First-principles data

MnBeZn2O4 in I-42m, no. 121 was studied in MS0, where its electron effective mass m* equals 0.24 mₑ.